Computed values

Compound  Case  Functional  Remark  BE(Cu 2p3/2) relative to the Fermi edge with single-line experimental calibration [eV]  EB(Cu 2p3/2) − EB(substrate Cu 2p3/2) [eV]
bare Cu(111)  surface Cu atom (bonded to 2 H and 9 Cu; 0.1 Å above the adsorbate-free surface's top heavy atom) beside the adsorbed product of the step H2 → H* + H* (H2 dissociates at a bond to H), coverage 1.14 per nm²  PBEsol ΔSCF on r²SCAN+rVV10 geometries  the product may have lower forms  932.90  0.09